DFT results

crystal, case, theory, remark, ZPL (e⁻ capture at q = +2) [eV], relaxation energy for electron capture in charge state +2 [eV], mean phonon energy ħω for electron capture at q = +2 [meV], "Huang–Rhys factor S (lower bound, electron capture, q = +2)", classical CC-diagram barrier to nonradiative electron trapping by a defect of charge +2 [eV], 300 K emission peak width (FWHM) for capture of a CBM electron by the +2 charge state [eV]
ceria (CeO2), Ag_i defect, r2SCAN with HSE06 band edges, a lower state may be missing, 2.65, 0.57, 47, 12.2, 1.90, 0.45